DFT results

Within r²SCAN+rVV10, a free-standing (100) film of 6 cation layers cut from cubic (fluorite, Fm-3m) CeO2 (with 1 HCl taken up on each face per 29 Å² cell) (remark: not checked against measurements) is found to have an in-plane surface stress τ in the direction of the 5.43 Å cell vector (positive in tension) of -1.79 N/m, a tension-positive surface stress at right angles to the cell's 5.43 Å side of -1.36 N/m and an absolute in-plane shear surface stress parallel to the 5.43 Å cell edge of 0.00 N/m.